First-principles data

When HCOO* → HCO* + O* on Ir(100) is calculated with rev-vdW-DF2 (remark: this method missed its lab check), the activation barrier from the adsorbed reactant is 0.71 eV.
When the reaction SiH3Cl* → SiH2Cl* + H* on Si-terminated tetragonal MoSi2(112) precovered with 2.4 (CH3)3CN per nm² (simulation cell of 1.65 nm² in the surface plane) is calculated with rev-vdW-DF2 (remark: this method missed its lab check on clean surfaces' barriers), the activation barrier from the adsorbed reactant is 0.59 eV, the reverse activation barrier from the separately adsorbed products is 1.44 eV and the energy of the transition state relative to the gas-phase reactant is 0.25 eV.
We ran r²SCAN+rVV10//rev-vdW-DF2 on the reaction RhCl(PF3)2* → RhCl(PF3)* + PF3* on Rh(211) precovered with 5.6 Al per nm² (1.78 nm² cell) (remark: the same calculation in rev-vdW-DF2 missed its lab check on clean surfaces' barriers; an adsorbed state may be short-lived; it may split as it lands; the slab's lower magnetic state isn't used) and found that its activation barrier from the adsorbed reactant is 0.47 eV.
We ran r²SCAN+rVV10//rev-vdW-DF2 on the bond-breaking step MoO2F2* → MoOF2* + O* on fluorine-precovered molybdenum (110), 10.7 F nm⁻² (simulation cell of 1.12 nm² in the surface plane) (remark: the same calculation in rev-vdW-DF2 missed its lab check on clean surfaces' barriers; the layer rearranges into a higher form than its reference, and a lower one may exist; the layer has a lower arrangement that the search missed; only an estimate, as no saddle converged) and found that its activation barrier from the adsorbed reactant is 0.24 eV.
We ran rev-vdW-DF2 on the dissociation step Al(CH3CH(CH2)CH3)2Cl(ad) → Al(CH3CH(CH2)CH3)2(ad) + Cl(ad) on the Al/Ru-terminated RuAl(110) slab (remark: this method missed its lab check) and found that its activation barrier from the adsorbed reactant is 0.33 eV and its energy of the transition state relative to the gas-phase reactant is -2.28 eV.
We ran RPBE//rev-vdW-DF2 on the reaction Ru(hfac)2(CO)2* → Ru(CF3C(O)CC(CF3)O)(hfac)(CO)2* + H* on Ru(0001) precovered with 3.8 CO per nm² (1.59 nm² cell, hfac: hexafluoroacetylacetonate) (remark: the barrier may be too high, as the path starts above the reactants' lowest state; the reactant is unbound in this method, so this means little) and found that its activation barrier from the adsorbed reactant is 2.38 eV.
When the reaction SiHCl3* → SiCl3* + H* on Si-terminated PtSi(011) (axes b < a < c) precovered with 6.3 Cl per nm² (1.58 nm² cell) is calculated with r²SCAN+rVV10//rev-vdW-DF2 (remark: the same calculation in rev-vdW-DF2 missed its lab check on clean surfaces' barriers; the surface itself rearranges), the activation barrier from the adsorbed reactant is 1.48 eV and the energy of the transition state relative to the gas-phase reactant is 1.13 eV.
We ran RPBE//rev-vdW-DF2 on the reaction Al(acac)I* → Al(acac)* + I* on Al-terminated Ni2Al3(10-11) (acac: acetylacetonate) (remark: the saddle is mainly another motion than the bond's breaking) and found that its activation barrier from the adsorbed reactant is 0.37 eV.